At the DFT (PBE) level, rhombohedral Be₁₇Mn₂ [R-3m] shows a density of 2.76 g/cm³, an energy above competing phases of 8 meV/atom, a cohesive energy of 3.82 eV/atom and a states at Fermi level of 0.25 per eV per atom.